Computed values

| compound | space group | case | functional | remark | result | experiment |
|---|---|---|---|---|---|---|
| MnFeTe2 | P-3m1 | +0.5% biaxial strain in the (0001) plane | PBEsol | - | magnetic moment 1.20 μB per atom | - |
| t-HfO2 | - | -0.75% biaxial strain parallel to (001) | PBE | - | lowest optical phonon at the zone centre (negative if imaginary) 66.58 cm⁻¹; mean electronic relative permittivity 5.017 | unstrained HfO2 (phase not stated): electronic permittivity = 4 (refractive index squared) |
| PbSiSb2 | R3m | - | PBE | doubtful: it includes the strain energy of another functional's geometry | formation energy 0.22 eV per atom | - |
| AlB5N6 | R32 | -1.6% strain applied along the [11-20] axis | GFN1-xTB (tight binding) | doubtful: it relaxed to a cell whose proportions differ from the given one's by over 8% | hole mass (harmonic mean over directions) 3.072 m_e; energy relative to the unstrained cell -11.83 meV/atom; uniaxial stress, positive in tension 0.946 GPa | - |
| Mn2FeCoNi12 | Pmmm | - | PBEsol | - | formation energy -0.06 eV per atom | - |
| Ba2SnTiO6 | P4/mmm | +1.5% shear strain between [100] and [001] | PBE | - | electron effective mass 0.38 electron masses | - |
| ordered Ca0.5Sr0.5HfO3 | Amm2 | - | PBE | - | density 6.755 g/cm³; mean distance to the nearest neighbour 2.122 Å; lattice constant a 8.242 Å; lattice constant b 5.811 Å; lattice constant c 5.961 Å; mean distance from the Ca site to its 12 nearest neighbours 2.927 Å | - |
| Pb4SnS3Te2 | I4mm | -1% uniaxial strain along [110] | LDA | - | energy relative to the unstrained cell 1.240 meV/atom; uniaxial stress, positive in tension -1.395 GPa | - |
| TaWCo6 | P-6m2 | ferromagnetically ordered | MS2 | - | density of states within about 0.2 eV of the Fermi level 0.373 states/eV per atom; spin polarisation near the Fermi level -22.13 %; largest spin moment on one atom 0.670 μB | - |
| ordered Al0.75Ga0.25Sb0.5As0.5 | Fmm2 | +0.8% biaxial strain parallel to (001) | HSE06@PBE | - | computed smallest direct gap 1.063 eV | - |
| ordered W0.5Mo0.5O3 | Amm2 | ε_biax = +2% in the (001) plane, all other strains zero | PBE | - | computed band gap 1.40 eV | - |
| In2BAlSb4 | P-4m2 | - | MACE-MPA-0 (machine-learned potential) | - | volume 29.7 Å³ per atom | - |